Computed values

| formula | space group | theory | result |
|---|---|---|---|
| CuGaCl4 | P-42c | r2SCAN meta-GGA | in-plane (ab) hole effective mass 20 m_0; effective mass of holes in the c direction 11 m_0 |
| KNdSiS4 | P21, monoclinic | r2SCAN+rVV10 | mh* along b 0.40 m_0; valence-band hole effective mass at an angle of 36° to c 11 m_0; effective mass of holes at 36° to the bc-plane normal 27 m_0 |
| CuZnP2O7 | P-1, triclinic | r2SCAN meta-GGA | hole effective mass along [1−1−1] 8.8 m_0; hole effective mass along a direction 16° from [110] 48 m_0 |
| RbKNaAs (rubidium potassium sodium arsenide) | P-3m1, trigonal | r2SCAN+rVV10 | in-plane (ab) hole effective mass 2.5 m_0; effective mass of holes in the c direction 3.8 m_0 |
| KMnNpTe3 (potassium manganese neptunium telluride) | P21/m, monoclinic | r2SCAN+rVV10 | mh* along b 0.24 m_0 |
| Ba2LaSbO6 | C2/m | r2SCAN meta-GGA | m* of holes at 11° from the normal to (001) 4.4 m_0; m* of holes at 11° from the a-axis 4.7 m_0; mh* along b 5.4 m_0 |
| CsPa(PO4)2 | P-3, trigonal | r2SCAN meta-GGA | in-plane (ab) hole effective mass 4.2 m_0; effective mass of holes in the c direction 5.8 m_0 |
| CsAgGa2Br8 (cesium silver gallium bromide) | P-3, trigonal | r2SCAN+rVV10 | in-plane (ab) hole effective mass 4.0 m_0; effective mass of holes in the c direction 5.1 m_0 |
| PmCoH6 (promethium cobalt hydride) | R-3m, rhombohedral | r2SCAN meta-GGA | in-plane (ab) hole effective mass 6.9 m_0; effective mass of holes in the c direction 7.5 m_0 |
| AuIn5Te8 | P-42m | r2SCAN+rVV10 | in-plane (ab) hole effective mass 0.54 m_0; effective mass of holes in the c direction 1.8 m_0 |
| Ta2O5 | C2/m | r2SCAN meta-GGA | m* of holes at 6° from the normal to (001) 0.89 m_0; mh* along b 1.9 m_0; m* of holes at 6° from the a-axis 3.0 m_0 |
| Li2V(CO3)(PO4) | P21, monoclinic | r2SCAN+U | mh* along b 4.5 m_0; m* of holes at 16° from the normal to (001) 14 m_0 |
| Y4MgCr3O12 | P-1 | r2SCAN+U | hole effective mass along a direction 12° from [110] 4.8 m_0; hole effective mass along a direction 9° from [1−10] 5.4 m_0; m* of holes at 3° from the normal to (001) 25 m_0 |
| Fr2SnBrCl5 | I4mm, tetragonal | r2SCAN+rVV10 | in-plane (ab) hole effective mass 3.4 m_0; effective mass of holes in the c direction 1.6 m_0 |
| C16H14N2O5 | P-1, triclinic | r2SCAN+rVV10 | valence-band hole effective mass at an angle of 6° to c 0.79 m_0; effective mass of holes at 22° to the bc-plane normal 5.0 m_0 |
| CsBiSnI6 (cesium bismuth tin iodide) | P312, trigonal | r2SCAN+rVV10 | in-plane (ab) hole effective mass 4.7 m_0; effective mass of holes in the c direction 4.1 m_0 |